Calculated properties

Within HSE06 hybrid DFT, Ni2Cu(001) (C2/c) (t_film = 10.1 Å) (remark: doubtful: the cells may be in different spin or electronic states, so their differences needn't come from the stated change) is found to have a density of states N(E) averaged over approximately E_F ± 0.2 eV of 0.230 states/eV per atom, a spin polarization P close to the Fermi level of 8.24 % and a maximum atom-resolved spin moment of 0.976 μ_B. BaCaAg2Zn2(11-20) (P-3m1) (t_film = 9.3 Å) was studied in HSEsol+SOC, where its density of states N(E) averaged over approximately E_F ± 0.2 eV equals 0.487 states/eV per atom.